DFT results

r²SCAN+rVV10 and r²SCAN gives La6MgGe2Se14 in P3 an effective e$_{33}$ along the optimum direction of 0.65 C/m², a largest longitudinal piezoelectric charge coefficient of 15.4 pC/N, a maximum shear piezoelectric coefficient d of 20.0 pC/N, a hydrostatic piezoelectric strain coefficient (magnitude) of 1.8 pC/N, an effective g$_{33}$ along the optimum direction of 84.5 mV m/N and a square of the maximum thickness-mode electromechanical coupling factor of 2.8 %. r²SCAN+rVV10 gives Ba$_2$GeAs$_2$ in P2$_1$/c (at T = 600 K) a κ$_L$ ∥ a (within one 100 nm grain) of 0.73 W/(m·K), a κ$_L$ along b in a single 100 nm grain of 0.81 W/(m·K) and an intragranular κ$_{lat}$ along the c axis (grain size 100 nm) of 0.79 W/(m·K). r²SCAN + spin-orbit coupling predicts that hole-type charge carriers in orthorhombic potassium cyanide in Pmmn has an absolute Seebeck coefficient S(T = 600 K) at doping level N = 1e+18 cm⁻³ of 774 μV K⁻¹, an absolute Seebeck coefficient S(T = 600 K) at doping level N = 1e+19 cm⁻³ of 575 μV K⁻¹, an absolute Seebeck coefficient S(T = 600 K) at doping level N = 1e+20 cm⁻³ of 378 μV K⁻¹ and an absolute Seebeck coefficient S(T = 600 K) at doping level N = 1e+21 cm⁻³ of 195 μV K⁻¹. r²SCAN + spin-orbit coupling predicts that electrons in Ag2HgSiTe3Se in Cm (remark: The undoped crystal's own electrons and holes change the coefficient by 10 μV/K or more up to 10¹⁸ per cm³ at 600 K and up to 10¹⁹ at 900 K, and the second set's often at heavier doping and lower temperature too. Those values hang on the gap, and on giving electrons and holes the same relaxation time. r2SCAN usually makes a gap too narrow. HSE06 gives these bands a gap of 0.83 eV) has an absolute Seebeck coefficient S(T = 600 K) at doping level N = 1e+18 cm⁻³ of -440 μV K⁻¹, an absolute Seebeck coefficient S(T = 600 K) at doping level N = 1e+19 cm⁻³ of -290 μV K⁻¹, an absolute Seebeck coefficient S(T = 600 K) at doping level N = 1e+20 cm⁻³ of -144 μV K⁻¹ and an absolute Seebeck coefficient S(T = 600 K) at doping level N = 1e+21 cm⁻³ of -41 μV K⁻¹.